At the TASK on r²SCAN+rVV10 geometries level, the short-circuited TiN(111)/Pca2_1-ZrO2(001)/TiN(111) heterostructure with each electrode terminated by its Ti plane (8 cation planes thick, rock-salt TiN strained to fit the film, abrupt single-domain model, polarization counted from cubic fluorite, with 1/2 N added for each outermost cation at its top interface, polarized away from the top interface) (remark: not checked against measurements; a band edge is near the Fermi level in r2SCAN+rVV10, so carriers may spill into the film; electrons in the film probably pin an interface's barrier; a band edge is near the Fermi level in r2SCAN+rVV10, so carriers may spill into the film in the reference capacitor; electrons in the film probably pin an interface's barrier in the reference capacitor) shows a top-interface n-type SBH change from its stoichiometric value of 0.13 eV.